Formula	System	Theory	Remark	d_avg of the bonds involved in the stretching mode [Å]
hydroxylated (101) face of α-cristobalite SiO2 with 4.9 OH nm⁻² present as single silanols	band of the Al-O stretch of O bonded to Al and Hf (mixed with the Hf-O stretch of OH bonded to Hf; one mode per cell) at the reacting site after the step Hf-O-H* + AlMe3 → Hf-O-AlMe2* + CH4 (earlier: HfCl4 binds at O-H and loses Cl as HCl, then H2O replaces the grafted group's Cl with OH, releasing HCl (three times)), 1.6 nm² per periodic cell	DFT (PBEsol)	the product may have lower forms	1.810